Computed values

We ran r2SCAN+rVV10 on CoTeBr in P2₁/m, monoclinic (using the CoTeI cell parameters) and found that its mean distance to the nearest neighbour is 2.538 Å and its mean distance from the Br site to its 3 nearest neighbours is 2.568 Å.
When Ac₂SeTeH₂ in P-3m1, trigonal (using the Ac₂SeTeF₂ cell parameters) is calculated with DFT-HSE06, the mean distance to the nearest neighbour is 2.815 Å and the mean distance from the H site to its 3 nearest neighbours is 2.542 Å.